First-principles data

We ran DD-PBE0 on HSE06 geometries on Zn substituting for Al adjacent to a vacancy on the Al sublattice in 2H-aluminium nitride (charge -1, spin 3/2, about Cs symmetry, nucleus: Zn with 4 N at 1.97 to 2.03 Å, part of the defect, 1.97 Å from the atom with the most spin) (remark: the isotropic part lacks core polarization) and found that its ⁶⁷Zn Fermi contact parameter a is -6.07 MHz and its ⁶⁷Zn anisotropic hyperfine constant b (A∥ = a + 2b) is 0.92 MHz. We ran r2SCAN on HSE06 geometries on vanadium substituting for Zn in wurtzite zinc monoxide in P6_3mc, #186 (charge +1, spin 1, about C3v symmetry, nucleus: Zn with 4 O at 1.95 to 2.04 Å, 3.22 Å from the atom with the most spin, mean of 3 alike) (remark: the isotropic part lacks core polarization) and found that its ⁶⁷Zn Fermi contact parameter a is 3.53 MHz and its ⁶⁷Zn anisotropic hyperfine constant b (A∥ = a + 2b) is 0.21 MHz.